DFT results

With HSE06, we obtain for a carbon-on-oxygen substitution in HZO (Pc, #7) (on the O sublattice with 2 Hf and 2 Zr neighbours, average bond length 2.19 Å, total magnetization 0 μB for q = +2 and 1 μB for q = +1, in a metastable structure at q = +2) (remark: one charge is never the lowest (negative U); such values missed their lab check) a relaxation energy in charge state +2, from the equilibrium geometry of charge state +1 of 1.34 eV, a Huang–Rhys S of the final charge state +2 after a vertical transition at the geometry of charge state +1 of 38, an effective phonon energy at charge +2, +2/+1 configuration coordinate of 30 meV, a relaxation energy in charge state +1, from the equilibrium geometry of charge state +2 of 1.38 eV, a Huang–Rhys S of the final charge state +1 after a vertical transition at the geometry of charge state +2 of 38 and an effective phonon energy at charge +1, +2/+1 configuration coordinate of 32 meV.